First-principles data

SiO₂ (silicon dioxide) (Cc), conduction-band electrons; HSE06+SOC; 600 K Seebeck coefficient when doped to 1e+18 carriers per cubic centimeter: -507 μV/K; 600 K Seebeck coefficient when doped to 1e+19 carriers per cubic centimeter: -311 μV/K; 600 K Seebeck coefficient when doped to 1e+20 carriers per cubic centimeter: -134 μV/K
η-AuSn₄ (Ccce); r²SCAN; rate of change of the top mode's frequency with pressure: 5.8 cm-1/GPa; mode Grüneisen parameter of the highest-frequency phonon: 2.60; lowest mode gamma of vibrations at 50 cm-1 or higher: 1.6; B_0: 61 GPa
PbUO₄ (lead uranate) (Pbcm), conduction-band electrons; HSE06+SOC; 900 K Seebeck coefficient when doped to 1e+18 carriers per cubic centimeter: -803 μV/K; 900 K Seebeck coefficient when doped to 1e+19 carriers per cubic centimeter: -605 μV/K; 900 K Seebeck coefficient when doped to 1e+20 carriers per cubic centimeter: -406 μV/K; 900 K Seebeck coefficient when doped to 1e+21 carriers per cubic centimeter: -209 μV/K
Ba2CuO3 (Immm); r²SCAN (remark: without LO-TO splitting); highest optical phonon frequency at Γ: 453 cm⁻¹